Simulation summary

[HLE16] MgCdZn4O6 [C2/m], (100) surface, 19.5 Å film: ionization potential = 6.7 eV